Calculated properties

Task: estimate the DFT-r2SCAN result for AgCu2Pt3 (space group P-3m1).
Answer: N(EF) 0.39 per eV per atom

Task: estimate the DFT-r2SCAN result for FeVZr (space group Amm2).
Answer: N(EF) 0.64 per eV per atom

Task: estimate the DFT-r2SCAN result for Ca2IrGa2 (space group C2/c).
Answer: N(EF) 0.62 per eV per atom

Q: What does DFT-r2SCAN give for Cu2Ga3Y3 (space group Cmcm)?
A: The N(EF) is 0.52 per eV per atom.

Q: What does DFT-r2SCAN give for Ba4Cu3In (space group Pmm2)?
A: The N(EF) is 0.96 per eV per atom.

Q: What does DFT-r2SCAN give for CoIn3 (space group P42/mnm)?
A: The N(EF) is 0.23 per eV per atom.

Task: estimate the r2SCAN+U result for Cl9Cs3NaPu2 (space group P-3m1).
Answer: N(EF) 0.38 per eV per atom

Q: What does DFT-r2SCAN give for As2P2Zr7 (space group Imm2)?
A: The N(EF) is 0.47 per eV per atom.

Task: estimate the DFT-r2SCAN result for AuIn2Mg5 (space group Pbam).
Answer: N(EF) 0.35 per eV per atom

Task: estimate the DFT-r2SCAN result for CoGaPtSc (space group F-43m).
Answer: N(EF) 0.26 per eV per atom

Q: What does DFT-r2SCAN give for InNdPt (space group P-62m)?
A: The N(EF) is 0.82 per eV per atom.

Task: estimate the DFT-r2SCAN result for InMg2Sn2 (space group P4/mbm).
Answer: N(EF) 0.28 per eV per atom

Task: estimate the DFT-r2SCAN result for Au2GaMg3 (space group P4/mmm).
Answer: N(EF) 0.26 per eV per atom

Q: What does DFT-r2SCAN give for GdIn2Pd (space group Cmcm)?
A: The N(EF) is 0.42 per eV per atom.

Q: What does DFT-r2SCAN give for Mo5Ta6V (space group Immm)?
A: The N(EF) is 0.63 per eV per atom.

Task: estimate the DFT-r2SCAN result for AlCuGaLa (space group R3m).
Answer: N(EF) 0.54 per eV per atom

Task: estimate the r2SCAN+rVV10 result for CrSe5Ta (space group P21/m).
Answer: N(EF) 0.19 per eV per atom

Q: What does DFT-r2SCAN give for Ni8SiAs2 (space group C2/m)?
A: The N(EF) is 0.56 per eV per atom.

Task: estimate the DFT-r2SCAN result for In2Mg3Sn6 (space group P-1).
Answer: N(EF) 0.43 per eV per atom

Task: estimate the DFT-r2SCAN result for IrLaP2Pd (space group P4/nmm).
Answer: N(EF) 0.34 per eV per atom

Q: What does DFT-r2SCAN give for Pd3Rh2V3 (space group Immm)?
A: The N(EF) is 0.77 per eV per atom.

Q: What does DFT-r2SCAN give for Al4CaGa3 (space group P4/mmm)?
A: The N(EF) is 0.19 per eV per atom.

Q: What does DFT-r2SCAN give for AgGa3Zn (space group Cmcm)?
A: The N(EF) is 0.25 per eV per atom.

Task: estimate the DFT-r2SCAN result for Pd5Sb3Sr2 (space group Ibam).
Answer: N(EF) 0.57 per eV per atom